Simulation summary

* monoclinic SnZnSc2N4 in Pm, neutral tin vacancy, 32 atoms/cell: r²SCAN+D3(BJ) maximum spin magnetic moment on a single atom 0.663 Bohr magnetons
* cubic TaCs2Br6 (110) surface in Fm-3m, 7.5 Å thick film: DFT (r2SCAN) density of states N(E) averaged over approximately EF ± 0.2 eV 1.342 states/eV per atom
* Y2O3, (001) film, about 13 Å thick, with Lu for the outermost Y: DFT (PBEsol) average nearest-neighbor distance 2.174 Å, vertical distance between the top and bottom atoms 11.43 Å, distance from a substituent to the closest unsubstituted atom of the slab 2.041 Å
* trigonal TiZr2Se6 in P-31m: rev-vdW-DF2 density of states N(E) averaged over approximately EF ± 0.2 eV 0.122 states/eV per atom
* trigonal PdSc6Si2 in P31m, neutral silicon vacancy, 27 atoms per supercell, pure elements as reference: DFT (PBEsol) E_f 2.54 eV
* monoclinic GaPtLa2 (100) surface in P21/m, 17.1 Å thick film: DFT (r2SCAN) vacuum work function 3.16 eV
* orthorhombic Sn2MoNbS8 in Pmm2, neutral sulfur vacancy (next to 1 Nb and 2 Sn), 24 atoms/cell: r²SCAN+rVV10 density of states N(E) averaged over approximately EF ± 0.4 eV 0.242 states/eV per atom
* tetragonal In5RhCe in P4/mmm, ruthenium substitutional on rhodium, sublattice concentration 1/4: DFT (PBEsol) total spin moment ms of the cell 2.575 Bohr magnetons, maximum spin magnetic moment on a single atom 0.539 Bohr magnetons
* hexagonal aluminum monoselenide (AlSe) in P63mc, 2D slab, thickness of 4 layers: DFT-LDA conduction band minimum below the vacuum level 4.33 eV
* trigonal AlIn5N3P3 in P3m1: DFT (r2SCAN) density of states N(E) averaged over approximately EF ± 0.4 eV 0.055 states/eV per atom
* trigonal In4Sr2Ba3 (10-11) surface in P-3m1, 9.2 Å thick film: DFT (PBEsol) vacuum work function 2.77 eV
* monoclinic ReWTaS6 in Cm: SevenNet-0+D3(BJ) (machine-learned potential) ΔEf -0.90 eV/atom
* BaSrZnP2 in Cmc21: PET-MAD-S 1.6 (machine-learned potential) lowest zone-center optical phonon frequency (negative if imaginary) 65.57 cm^-1
* monoclinic PtTiSO3 in Cm: DFT (r2SCAN) atomic volume 12.6 Å³ per atom
* tetragonal PdRhTi4 in P4/mmm, neutral rhodium vacancy, 54 atoms per supercell, pure elements as reference: mBEEF (remark: doubtful: it includes the strain energy of another functional's geometry) E_f 2.83 eV
* AlAu5, film with its surfaces parallel to the (10-10) planes, ~13 Å slab cut parallel to the {11-20} planes of the hexagonal parent structure: hybrid DFT (HSE06) theoretical energy band gap 0.00 eV
* MoSi2-type PdTi2 (101) surface, 5.9 Å thick film: AM05 density of states N(E) averaged over approximately EF ± 0.2 eV 1.351 states/eV per atom
* monoclinic ordered SnNi2Se0.5S2.5 in Cm: DFT-LDA density of states N(E) averaged over approximately EF ± 0.4 eV 0.557 states/eV per atom
* hexagonal AgCu3Pd6Sr2 in P-6m2: MACE-MPA-0 (machine-learned potential) isotropic aggregate VS 2.231 km/s, Debye temperature ΘD from the average sound velocity 279.5 K
* tetragonal AlCuPt2 in I4/mmm: r²SCAN+D3(BJ)+SOC density of states N(E) averaged over approximately EF ± 0.4 eV 0.249 states/eV per atom
* triclinic CuC4NH3I in P-1, 2D slab, thickness of 2 layers: mBEEF ionization potential 4.58 eV
* orthorhombic GaRu2V2 (001) surface in Cmcm, 8.3 Å thick film: DFT (r2SCAN) E_surf 2.50 J/m²
* orthorhombic SnGe2 in Pmm2, neutral fluorine interstitial, 24-atom simulation cell, Sn-rich chemical potentials: BLYP (remark: doubtful: it includes the strain energy of another functional's geometry) E_f -2.19 eV
* monoclinic ordered Hf0.5Ti0.5TaCr in C2/m: MS-PBEl theoretical energy band gap 0.00 eV